DFT results

aqueous cleavage of the B-O bond of [B(OH)3-OSiH3]⁻ (a cluster model of borosilicate glass) by water (helped by H3PO4), reactants plus 3 explicit H2O, etchant conc. 1 M, dissociative mechanism
functional: r²SCAN-D4/SMD//B3LYP-D4
remark: this method missed its lab check
complexation free energy at 25 °C (reactant complex minus separated reactants): -30.2 kJ/mol
Gibbs energy of the first transition state relative to the separated reactants (B-O breaks and 2 H transfers, 25 °C): -13.9 kJ/mol
Gibbs energy of the reaction intermediate referenced to the infinitely separated reactants (after bond scission, with no group in its place, 25 °C): -47.9 kJ/mol
relative free energy of TS2 at 25 °C (B-O bond formation, separated reactants taken as zero): -3.2 kJ/mol
ΔG$_{PC}$ relative to isolated reactants (T = 25 °C): -10.5 kJ/mol

aqueous Si-O scission with F⁻ as the etching species (SiF$_{3}$-OSiH$_{3}$ cluster for SiO$_{2}$), 3 additional explicit H₂O, etchant at 1 mol L⁻¹, associative reaction path
functional: PBE0-D3(BJ)/SMD//B3LYP-D4
remark: this method missed its lab check
complexation free energy at 25 °C (reactant complex minus separated reactants): 50.8 kJ/mol
ΔG(INT1, adduct) at 25 °C relative to separated reactants: -24.2 kJ/mol
relative free energy of TS2 at 25 °C (Si-O bond formation, separated reactants taken as zero): -3.4 kJ/mol
Gibbs free energy of the second intermediate (adduct) relative to the separated reactants at 25 °C: -18.3 kJ/mol
free energy of the third transition state (3 hydrogen transfers) relative to the isolated reactants at 25 °C: 12.8 kJ/mol
ΔG(INT3, adduct) vs. separated reactants at 25 °C: 2.6 kJ/mol

aqueous cleavage of the B-O bond of B(OH)2-OPO(OH)2 (a cluster model of borophosphosilicate glass) by water, associative mechanism, in pure water, 3 extra water molecules treated explicitly
functional: ωB97M-V/SMD//B3LYP-D4
remark: this method missed its lab check
complexation free energy at 25 °C (reactant complex minus separated reactants): -10.3 kJ/mol
Gibbs free energy of the first transition state (B-O bond formation) relative to the separated reactants at 25 °C: 10.4 kJ/mol
ΔG(INT1, adduct) at 25 °C relative to separated reactants: 2.2 kJ/mol
Gibbs free energy of the second intermediate (adduct) relative to the separated reactants at 25 °C: 5.4 kJ/mol
G(TS3, B-O breaking) − ΣG(isolated reactants) at 25 °C: 7.2 kJ/mol
ΔG$_{PC}$ relative to isolated reactants (T = 25 °C): -24.9 kJ/mol

the aqueous cleavage of the Ga-P bond of Ga(OH)2(H2O)-PH2 (a cluster model of GaP) by water, no further explicit waters, etchant at 1 mol/L, hydrolysis
functional: DLPNO-CCSD(T)/CBS//B3LYP-D4 plus ωB97M-V/SMD solvation
remark: this method missed its lab check; includes the metal's uptake of water; the metal may hold too few waters
complexation free energy at 25 °C (reactant complex minus separated reactants): 7.8 kJ/mol
Gibbs energy of the first transition state relative to the separated reactants (2 H transfers, 25 °C): 92.4 kJ/mol
Gibbs free energy of the intermediate (bond intact, no new ligand other than water on the metal) relative to the separated reactants at 25 °C: 17.2 kJ/mol
ΔG$_{PC}$ relative to isolated reactants (T = 25 °C): 7.1 kJ/mol

aqueous cleavage of the Ge-Si bond of GeH-Si at a corner of a ten-atom cage cut from silicon and capped with H, as on a (111) face, with Si elsewhere (a cluster model of SiGe) by HF2⁻, with 3 extra water molecules treated explicitly, 1 mol L⁻¹ etchant, direct pathway involving no adduct
functional: ωB97M-V/C-PCM//B3LYP-D4
remark: this method missed its lab check
complexation free energy at 25 °C (reactant complex minus separated reactants): 40.3 kJ/mol
ΔG$_{TS}$ vs. isolated reactants (Ge–F formation + Ge–Si scission + H transfer, T = 25 °C): 177.0 kJ/mol
ΔG$_{PC}$ relative to isolated reactants (T = 25 °C): 43.2 kJ/mol

SiH(GeH$_{3}$)(OH)-GeH$_{3}$ + HO$_{2}$⁻ reaction in aqueous solution (Si–Ge bond oxidation, SiGe cluster model), explicit solvation by 3 extra waters, 1 molar etchant, oxidation in more than one elementary step
functional: ωB97M-V/SMD//B3LYP-D4
remark: this method missed its lab check
complexation free energy at 25 °C (reactant complex minus separated reactants): -13.7 kJ/mol
Gibbs free energy of the first transition state (Si-O bond formation) relative to the separated reactants at 25 °C: 18.9 kJ/mol
G$_{rel}$ of the intermediate (adduct, 25 °C, separated reactants as reference): -4.4 kJ/mol
ΔG(isolated reactants → TS2) at 25 °C (Ge-O formation, Si-Ge and O-O cleavage and H transfer in TS2): 15.5 kJ/mol
ΔG$_{PC}$ relative to isolated reactants (T = 25 °C): -462.6 kJ/mol

Si–O bond cleavage in Si(OSiH$_{3}$)(OH)$_{2}$-OSiH$_{3}$ (a cluster model of SiO$_{2}$) by NH$_{3}$ in aqueous solution, 3 additional explicit H₂O, etchant at 1 mol L⁻¹, associative reaction path
functional: ωB97M-V/SMD//B3LYP-D4
remark: this method missed its lab check
complexation free energy at 25 °C (reactant complex minus separated reactants): 16.0 kJ/mol
Gibbs free energy of the first transition state (Si-N bond formation) relative to the separated reactants at 25 °C: 54.2 kJ/mol
ΔG(INT1, adduct) at 25 °C relative to separated reactants: 43.0 kJ/mol
relative free energy of TS2 at 25 °C (Si-O bond formation, separated reactants taken as zero): 84.2 kJ/mol
Gibbs free energy of the second intermediate (adduct) relative to the separated reactants at 25 °C: 81.0 kJ/mol
free energy of the third transition state (3 hydrogen transfers) relative to the isolated reactants at 25 °C: 121.9 kJ/mol

aqueous cleavage of the Si-N bond of Si(NH2)2-NH in the ring Si(NH2)2NH(SiH2NH)2 (a cluster model of silicon nitride) by F⁻, 3 additional explicit H₂O, etchant at 1 mol L⁻¹, associative reaction path
functional: ωB97M-V/C-PCM//B3LYP-D4
remark: this method missed its lab check
complexation free energy at 25 °C (reactant complex minus separated reactants): 33.5 kJ/mol
ΔG(INT1, adduct) at 25 °C relative to separated reactants: 51.9 kJ/mol
Gibbs free energy change from the isolated reactants to the second transition state (hydrogen transfer) at 25 °C: 83.4 kJ/mol
Gibbs free energy of the second intermediate (adduct) relative to the separated reactants at 25 °C: 77.0 kJ/mol
ΔG(INT3, adduct) vs. separated reactants at 25 °C: 77.8 kJ/mol
G(TS3, Si-N breaking) − ΣG(isolated reactants) at 25 °C: 83.4 kJ/mol

Si-F cleavage by H2O(l) in Si(OH)$_{3}$-F, associative mechanism, in pure water, 3 extra water molecules treated explicitly
functional: ωB97M-V/SMD//B3LYP-D4
remark: this method missed its lab check
complexation free energy at 25 °C (reactant complex minus separated reactants): 8.8 kJ/mol
relative Gibbs free energy of TS1 (Si-O bond forming and 2 H transfers, 25 °C, separated reactants set to zero): 60.7 kJ/mol
G$_{rel}$ of the intermediate (adduct, 25 °C, separated reactants as reference): 47.2 kJ/mol
G$_{rel}$(TS2) at 25 °C (Si–F bond rupture, isolated reactants = 0): 76.1 kJ/mol
ΔG$_{PC}$ relative to isolated reactants (T = 25 °C): 28.6 kJ/mol

aqueous-phase oxidation of Ge(SiH$_{3}$)(OH)$_{2}$-SiH$_{3}$ (a model cluster for SiGe) with Cl$_{2}$ at the Ge-Si bond, microsolvated by 3 additional waters, 1 mol/L etchant, concerted oxidation
functional: LC-ωPBE-D3(BJ)/SMD//B3LYP-D4
remark: this method missed its lab check
complexation free energy at 25 °C (reactant complex minus separated reactants): 15.8 kJ/mol
Gibbs energy of activation Δ‡G at 25 °C referenced to the separated reactants (Ge–Cl and Si–Cl bond making, Ge–Si and Cl–Cl bond breaking): 92.4 kJ/mol
ΔG$_{PC}$ relative to isolated reactants (T = 25 °C): -359.7 kJ/mol

aqueous cleavage of the P-O bond of PO(OH)2-OSi(OH)3 (a cluster model of phosphosilicate glass) by water (helped by H3PO4), 3 additional explicit H₂O, etchant at 1 mol L⁻¹, associative reaction path
functional: LC-ωPBE-D3(BJ)/SMD//B3LYP-D4
remark: this method missed its lab check
complexation free energy at 25 °C (reactant complex minus separated reactants): -4.3 kJ/mol
relative Gibbs free energy of TS1 (P-O bond forming and 2 H transfers, 25 °C, separated reactants set to zero): 90.7 kJ/mol
G$_{rel}$ of the intermediate (adduct, 25 °C, separated reactants as reference): 77.7 kJ/mol
free energy of the second transition state (P–O bond breaking and 2 hydrogen transfers) with respect to the isolated reactants at 25 °C: 97.7 kJ/mol
ΔG$_{PC}$ relative to isolated reactants (T = 25 °C): -8.2 kJ/mol

Zr–N bond breaking by HF(aq) aided by H$_{3}$O⁺(aq) at an oxidized zirconium nitride surface (cluster model: ZrF$_{3}$-NHZr(OH)$_{3}$), with 3 extra waters treated explicitly, 1 mol L⁻¹ preassembled etchant, metal first coordinates the incoming group
functional: ωB97M-V/C-PCM//B3LYP-D4
remark: this method missed its lab check; includes the metal's uptake of water; the metal may hold too few waters; forms with a further bridge, which can be much lower, were left out
complexation free energy at 25 °C (reactant complex minus separated reactants): -231.0 kJ/mol
Gibbs free energy of the first transition state (Zr-F bond formation) relative to the separated reactants at 25 °C: -208.6 kJ/mol
Gibbs energy with respect to the infinitely separated reactants of the intermediate with the bond intact and a new group other than water coordinated to the metal at 25 °C: -277.7 kJ/mol
free energy of the second transition state (Zr–N bond breaking and hydrogen transfer) with respect to the isolated reactants at 25 °C: -211.4 kJ/mol
ΔG$_{PC}$ relative to isolated reactants (T = 25 °C): -312.8 kJ/mol